AlN(0001) with its top Al layer fully capped by NH2 and NH3 in a 3:1 ratio, surface N atom (bonded to 2 H, and to C of the adsorbate; accepting an H bond from N, donating an H bond to N; 1.8 Å above the adsorbate-free surface's top heavy atom) beside reacted CO2 (turned into CH2NO2 (with NH2 from the slab, on Al)), coverage 1.00 per nm²
functional: r²SCAN ΔSCF on r²SCAN+rVV10 geometries
remark: its lab check passed, but had no case like this; the slab has an unscreened polarization field; the slab's own field lowers the top's lines by roughly 0.55 eV against the substrate's; other products may be lower
core-level N 1s binding energy (from the vacuum level of the adsorbate-free surface, calibrated to one measured line): 403.63 eV
core-level N 1s binding-energy shift (relative to the substrate's own line): 2.93 eV
initial-state part of the N 1s shift (relative to the substrate's own line): 1.61 eV

aqueous [Zr(C3H3O4)(OH)(H2O)4]²⁺, pentagonal bipyramidal, singlet, ligand bound by 2 carboxyl O, protonated at carboxyl O; ligand, in any protonation state: malonate
functional: B3LYP-D4/C-PCM with no outer waters
O-H bond length of the most positive H: 0.971 Å
zero-point energy: 463.1 kJ/mol
coordination number of Zr: 7

V (space group Im-3m), cleavage on the (110) plane, cut between atomic planes 2.11 Å apart
functional: r2SCAN
remark: not checked against measurements; r2SCAN probably overstates the clean faces' magnetism
relaxed work of separation (both faces together, in the 1×1 cell): 5.26 J/m²
rigid work of separation (both faces together, unrelaxed): 5.35 J/m²
peak traction (in rigid separation): 30.9 GPa
opening at the peak traction: 0.8 Å
rigid work of separation per broken bond: 0.53 eV

monoclinic HfO2 (space group P21/c), Si on Hf's site next to Si on Hf's site, charge +1, spin 1/2, about C1 symmetry, nucleus: O with 1 Si at 1.75 Å and 2 Hf at 2.27 to 2.59 Å, with the most spin
functional: PBEsol on HSE06 geometries
isotropic ¹⁷O hyperfine coupling a: -36.5 MHz
axial ¹⁷O hyperfine coupling b (A∥ = a + 2b): -71.9 MHz
quadrupole coupling eQVzz/h of ¹⁷O: 6.90 MHz
net spin on the atom (in its Voronoi cell): 0.457 electrons